Simulation summary

Ga3InN4 [C2/m]
functional: PBE
volume per atom: 10.9 Å3/atom

LaRu3GeSi [P63/mmc]
functional: PBEsol
density of states N(E) averaged over approximately EF ± 0.4 eV: 0.864 states/eV per atom
energy relative to the P-6c2 ordering: 8.454 meV per atom

YTlO3 [R32]
functional: PBE
wavenumber of the lowest-lying optical phonon at the Brillouin zone centre (negative if imaginary): 92.83 cm-1

vacancy-ordered double perovskite caesium hafnium iodide
functional: PBE
remark: doubtful
conduction-band effective mass: 1.11 m₀

HfPtSi [F-43m], -1% biaxial strain in the (110) plane
functional: PBE
wavenumber of the lowest-lying optical phonon at the Brillouin zone centre (negative if imaginary): 178.8 cm-1
average high-frequency dielectric constant: 15.47
directionally averaged long-wavelength refractive index: 3.933

ε-iron monosilicide [P213], pressure: 2 GPa
functional: PBE
unit-cell edge length a: 4.451 Å
density ρ: 6.324 g/cm³
nearest-neighbor distance averaged over all atoms: 2.281 Å
d_min(Si–first shell): 2.281 Å
longest Si–X distance (X = first-shell neighbor): 2.759 Å
volumetric change: -0.893 %
observed: FeSi (P213) at ambient pressure: density = 6.1 g/cm³ (300 K); FeSi (cubic, P213) at ambient pressure: a = 4.488 Å

MnTe (manganese(II) telluride) [Cmcm], biaxially strained by +4.5% in the (001) plane
functional: PBEsol
magnetic moment: 0.00 μB per atom

Ta5NbN6 [Cm], -3% uniaxial strain along [010]
functional: PET-OMat-S (machine-learned potential)
volume per atom: 11.4 Å3/atom